DFT results

| Crystal | Symmetry | System | Theory | Remark | Result |
|---|---|---|---|---|---|
| hafnium zirconate | Pc | point defect Ar_i, ordered alloy, at the energy minimum of the migration path | r2SCAN meta-GGA | depends on the cell's size; a rival form or path lies close; not checked against measurements | V_rel (q = 0) 19.0 Å³ |
| pristine ruthenium (0001) substrate | - | N atom (in C6H18N3Ti; bonded to 2 C and Ti, and to Ru of the surface; one of 2 alike) of the adsorbed product of the step Ti(NMe2)4 → Ti(NMe2)3* + NMe2*, surface coverage 0.99 nm⁻² | RPBE ΔSCF on r2SCAN+rVV10 geometries | not checked against measurements; the product may have lower forms | N 1s core-electron binding energy shift (ΔCEBE) referenced to N attached to 2 C and one Ti in gaseous Ti(N(CH3)2)4 after addition of the work function of the surface without adsorbates 0.60 eV |